DFT results

BaSb2O6 [#162] (+2.4% equibiaxial strain in (0001), other strain components zero) was studied in PBE0, where its calculated Eg equals 4.7 eV. Sc2FeAlO6 [#123] (at 12 GPa) was studied in RPBE, where its calculated Eg equals 0.0 eV. Zr2GeSiO8 [#156] was studied in DFT (PBE), where its calculated Eg equals 3.9 eV. Within PBE0@PBE, SnGeO2 [P4/nmm] (+3% uniaxial strain along [110], other dimensions held) is found to have a calculated Eg of 2.4 eV.